bare Si(100), with buckled dimers (p(2×2)), Cl atom (in Cl2Sn; bonded to Sn, and to Si of the surface; one of 2 alike) of reacted SnCl4 (split into Cl2Sn (on Si) and 2 × Cl (on Si)), coverage 0.85 per nm² by HSE06 ΔSCF on r²SCAN+rVV10 geometries (remark: not checked against measurements; other products may be lower) → Cl 2p3/2 core-level shift (CLS) from the line of Cl bound to Sn in gas-phase SnCl4 -2.08 eV
hydroxylated monoclinic HfO2(-111), with 2.3 terminal OH and 2.3 bridging OH per nm², Cl atom (in Cl5Si2; bonded to Si; Cl-Si 2.17 Å) of reacted Si2Cl6 (split into Cl5Si2 (on Hf and O) and Cl (on Hf)), coverage 0.76 per nm² by r²SCAN ΔSCF on r²SCAN+rVV10 geometries (remark: not checked against measurements; other products may be lower) → Cl 2p3/2 core-level shift (CLS) from the line of Cl bound to Si in gas-phase Si2Cl6 -3.14 eV, initial-state part of BE(Cl 2p3/2) − BE(2p3/2 of Si-bonded Cl in Si2Cl6 gas) -1.93 eV, final-state relaxation contribution to the Cl 2p3/2 chemical shift from chlorine bonded to silicon in the free Si2Cl6 molecule -1.21 eV
clean Ru(0001), Cl atom (bonded to Si, and to Ru of the surface) of intact adsorbed SiMe3Cl, surface coverage 0.99 nm⁻² by r²SCAN ΔSCF on r²SCAN+rVV10 geometries (remark: not checked against measurements; at best metastable, as a reacted form is lower) → core-level Cl 2p3/2 binding-energy shift (relative to Cl bonded to Si in gaseous SiMe3Cl, after adding the adsorbate-free surface's work function) -0.50 eV, initial-state part of the Cl 2p3/2 shift (relative to Cl bonded to Si in gaseous SiMe3Cl, after adding the adsorbate-free surface's work function) 2.09 eV, final-state (screening) part of the Cl 2p3/2 shift (relative to Cl bonded to Si in gaseous SiMe3Cl, after adding the adsorbate-free surface's work function) -2.59 eV
α-cristobalite SiO2(101) with 4.9 single silanols per nm², Cl atom (in C3H7Cl3MoO; bonded to Mo; accepting an H bond from O; one of 3 alike) of the adsorbed product of the step O-MoCl4* + iPrOH → O-MoCl3(OiPr)* + HCl (earlier: MoCl5 binds at O-H and loses Cl as HCl), coverage 0.61 per nm² by PBEsol ΔSCF on r²SCAN+rVV10 geometries (remark: not checked against measurements; the product may have lower forms) → Cl 2p3/2 core-level shift (CLS) from the line of Cl bound to H in gas-phase HCl -2.97 eV
clean α-Al2O3(0001) surface, Cl atom (bonded to Ta; Cl-Ta 2.36 Å) of intact adsorbed TaCl5, surface coverage 0.73 nm⁻² by HSE06 ΔSCF on r²SCAN+rVV10 geometries (remark: not checked against measurements) → Cl 2p3/2 XPS chemical shift with respect to the Cl atom of gas-phase TaCl5 that is bound to Ta and lies 2.32 Å from its non-hydrogen neighbour -2.14 eV
bare W(110), Cl atom (in Cl2HSi; bonded to Si, and to W of the surface) of reacted SiHCl3 (split into Cl2HSi (on W) and Cl (on W)), coverage 0.88 per nm² by r²SCAN ΔSCF on r²SCAN+rVV10 geometries (remark: not checked against measurements; other products may be lower) → ΔBE(Cl 2p3/2) vs. Cl bonded to Si in SiHCl3(g) (adsorbate-free surface work function Φ added) -2.99 eV, initial-state component of the Cl 2p3/2 binding energy shift with respect to Cl bound to Si in gaseous SiHCl3, vacuum-referenced by adding the adsorbate-free surface's work function 0.06 eV, Cl 2p3/2 BE shift due to final-state effects, referenced to Cl bound to Si in SiHCl3 vapor (WF of the adsorbate-free surface added to the BE) -3.05 eV
bare, unpassivated (10-10) AlN, Cl atom (bonded to Al, and to Al of the surface) of intact adsorbed AlMe2Cl, surface coverage 1.08 nm⁻² by PBEsol ΔSCF on r²SCAN+rVV10 geometries (remark: not checked against measurements; at best metastable, as a reacted form is lower) → core-level Cl 2p3/2 binding-energy shift (relative to Cl bonded to Al in gaseous AlMe2Cl) -0.58 eV
bare amorphous InGaZnO4, Cl atom (bonded to In, and to Zn of the surface) of intact adsorbed InCl3, coverage 0.86 per nm² by HSE06 ΔSCF on r²SCAN+rVV10 geometries (remark: not checked against measurements; one small patch, and a learned potential made the glass) → Cl 2p3/2 core-level shift (CLS) from the line of Cl bound to In in gas-phase InCl3 -1.14 eV
clean Ir(111), Cl atom (in Cl3OW; bonded to W) of reacted WOCl4 (split into Cl3OW (on Ir) and Cl (on Ir)), surface coverage 0.98 nm⁻² by PBEsol ΔSCF on r²SCAN+rVV10 geometries (remark: not checked against measurements; other products may be lower; a charge-transfer final state, so the main line may lie higher) → ΔBE(Cl 2p3/2) vs. Cl bonded to W in WOCl4(g) (adsorbate-free surface work function Φ added) -1.90 eV
bare, unpassivated (110) RuAl, Cl atom (bonded to B, and to Ru of the surface; one of 2 alike) of intact adsorbed BCl3, surface coverage 1.00 nm⁻² by r²SCAN ΔSCF on r²SCAN+rVV10 geometries (remark: not checked against measurements; at best metastable, as a reacted form is lower) → ΔBE(Cl 2p3/2) vs. Cl bonded to B in BCl3(g) (adsorbate-free surface work function Φ added) -1.37 eV, initial-state component of the Cl 2p3/2 binding energy shift with respect to Cl bound to B in gaseous BCl3, vacuum-referenced by adding the adsorbate-free surface's work function 1.44 eV, Cl 2p3/2 BE shift due to final-state effects, referenced to Cl bound to B in BCl3 vapor (WF of the adsorbate-free surface added to the BE) -2.81 eV
NH-terminated TiN(111) (1 ML of NH on the sites of the next N layer), Cl atom (in Cl3Ti; bonded to Ti; accepting an H bond from N; Cl-Ti 2.31 Å; one of 2 alike) of the adsorbed product of the step N-H* + TiCl4 → N-TiCl3* + HCl, surface coverage 1.08 nm⁻² by RPBE ΔSCF on r²SCAN+rVV10 geometries (remark: not checked against measurements; an idealized termination; the product may have lower forms) → ΔBE(Cl 2p3/2) vs. Cl bonded to Ti in TiCl4(g) (adsorbate-free surface work function Φ added) -5.63 eV
clean Mo(110), Cl atom (bonded to Al, and to Mo of the surface) of intact adsorbed AlMe2Cl, surface coverage 0.89 nm⁻² by RPBE ΔSCF on r²SCAN+rVV10 geometries (remark: not checked against measurements; at best metastable, as a reacted form is lower) → core-level Cl 2p3/2 binding-energy shift (relative to Cl bonded to Al in gaseous AlMe2Cl, after adding the adsorbate-free surface's work function) -1.82 eV
pristine wurtzite ZnO(10-10), Cl atom (in ClMoO2; bonded to Mo, and to Zn of the surface) of the adsorbed product of the step MoO2Cl2 → MoO2Cl* + Cl*, surface coverage 0.75 nm⁻² by HSE06 ΔSCF on r²SCAN+rVV10 geometries (remark: not checked against measurements; the product may have lower forms) → Cl 2p3/2 core-level shift (CLS) from the line of Cl bound to Mo in gas-phase MoO2Cl2 -2.18 eV
NH2/NH-terminated a-Si3N4 (4.3 NH2 nm⁻², 4.3 NH nm⁻²), Cl atom (bonded to Si; Cl-Si 2.04 Å; one of 4 alike) of intact adsorbed Si2Cl6, surface coverage 0.86 nm⁻² by r²SCAN ΔSCF on r²SCAN+rVV10 geometries (remark: not checked against measurements; one small patch, and a learned potential made the glass; the surface is metastable, as it has a lower form) → Cl 2p3/2 core-level shift (CLS) from the line of Cl bound to Si in gas-phase Si2Cl6 -2.63 eV, initial-state part of BE(Cl 2p3/2) − BE(2p3/2 of Si-bonded Cl in Si2Cl6 gas) -1.70 eV, final-state relaxation contribution to the Cl 2p3/2 chemical shift from chlorine bonded to silicon in the free Si2Cl6 molecule -0.93 eV
clean NiSi(010) (Pnma setting, b the shortest axis), Cl atom (bonded to Ta, and to Ni of the surface; Cl-Ta 2.44 Å, Cl-surface Ni 2.31 Å) of intact adsorbed TaCl5, surface coverage 0.89 nm⁻² by RPBE ΔSCF on r²SCAN+rVV10 geometries (remark: not checked against measurements; the thin slab distorts; the surface is metastable, as it has a lower form; at best metastable, as a reacted form is lower) → Cl 2p3/2 CLS w.r.t. Ta-bound Cl in TaCl5(g) (heavy-neighbour distance 2.27 Å, adsorbate-free surface WF added) -2.77 eV
hydroxylated β-Ga2O3(010), with 5.8 terminal OH and 5.8 bridging OH per nm², Cl atom (in Cl3Hf; bonded to Hf; accepting an H bond from O) of the adsorbed product of the step O-H* + HfCl4 → O-HfCl3* + HCl, coverage 0.73 per nm² by r²SCAN ΔSCF on r²SCAN+rVV10 geometries (remark: not checked against measurements; the product may have lower forms) → Cl 2p3/2 core-level shift (CLS) from the line of Cl bound to Hf in gas-phase HfCl4 -1.94 eV, initial-state part of BE(Cl 2p3/2) − BE(2p3/2 of Hf-bonded Cl in HfCl4 gas) -0.79 eV, final-state relaxation contribution to the Cl 2p3/2 chemical shift from chlorine bonded to hafnium in the free HfCl4 molecule -1.15 eV